DFT results

Task: estimate the B3LYP-D4/C-PCM with no outer waters result for [Fe(C₂O₄)₂(H₂O)₂]2− in water (octahedral, quintet, ligand bound by 4 carboxyl O; ligand, in any protonation state: oxalate).
Answer: minimum Fe–O_carboxyl bond distance 2.089 Å, maximum Fe–O(carboxyl) bond distance 2.159 Å and r(Fe–O_water) 2.209 Å